How well do first-principles methods describe FeCr2O4 (Fd-3m)?

### Bulk modulus
| source | value | notes |
|---|---|---|
| hybrid DFT (HSE06) | 196 GPa | calculated |
| HSEsol | 210 GPa | calculated |
| r2SCAN+rVV10 | 200 GPa | calculated |
| DFT (PBEsol) | 196 GPa | calculated |
| vdW-DF2 | 157 GPa | calculated |
| revPBE | 167 GPa | calculated |
| DFT (r2SCAN) | 195 GPa | calculated |
| BLYP | 167 GPa | calculated |
| DFT (PBE) | 178 GPa | calculated |
| rVV10 | 180 GPa | calculated |
| PBE0 | 197 GPa | calculated |
| DFT (LDA) | 213 GPa | calculated |
| PBEsol, Reuss's bound at 300 K, on the crystal relaxed again in that | 188 GPa | calculated |
| r2SCANh | 201 GPa | calculated |
| expt. | 203.7 GPa | 298 K, adiabatic |